Simulation summary

When orthorhombic perovskite GaGdO3(121) is calculated with r2SCAN, the adsorption energy of intact H2 (r²SCAN) is -0.14 eV.

We ran r2SCAN on the (150) surface of AgBi5Nb4O18 (space group Cm) and found that its adsorption energy of intact H2 (r²SCAN) is -0.17 eV.

When Bi4SeS5(201) (space group C2/m) is calculated with r2SCAN, the adsorption energy of intact H2 (r²SCAN) is -0.07 eV.

We ran r2SCAN on ZnTi3N(010) (space group Cmcm) and found that its adsorption energy of intact H2 (r²SCAN) is -0.25 eV.

When Sc5MgN6(10-1) (space group C2/m) is calculated with r2SCAN, the adsorption energy of intact H2 (r²SCAN) is -0.07 eV.

When TiK2O3(101) (space group Cmcm) is calculated with r2SCAN, the adsorption energy of intact H2 (r²SCAN) is -0.10 eV.

When SnZrO4(11-1) (space group P2/c) is calculated with r2SCAN, the adsorption energy of intact H2 (r²SCAN) is -0.18 eV.

We ran r2SCAN on the (10-13) surface of MoNiP2 (space group P63/mmc) and found that its adsorption energy of intact H2 (r²SCAN) is -0.30 eV.

We ran r2SCAN on ZrTe2(100) (space group Fd-3m) and found that its adsorption energy of intact H2 (r²SCAN) is -0.18 eV.

We ran r2SCAN on Zn12Th(101) (space group I4/mmm) and found that its adsorption energy of intact H2 (r²SCAN) is -0.23 eV.

When Ga2Li3(0001) (space group R-3m) is calculated with r2SCAN, the adsorption energy of intact H2 (r²SCAN) is -0.10 eV.

We ran r2SCAN on TiZr4N5(001) (space group I4/m) and found that its adsorption energy of intact H2 (r²SCAN) is -0.12 eV.

When SnCo2Er2(010) (space group Cmmm) is calculated with r2SCAN, the adsorption energy of intact H2 (r²SCAN) is -0.11 eV.

When HfTe2(100) (space group Fd-3m) is calculated with r2SCAN, the adsorption energy of intact H2 (r²SCAN) is -0.20 eV.

We ran r2SCAN on InSc3S(201) (space group Pnma) and found that its adsorption energy of intact H2 (r²SCAN) is -0.39 eV.

When HfGe2(010) (space group Cmcm) is calculated with r2SCAN, the adsorption energy of intact H2 (r²SCAN) is -0.08 eV.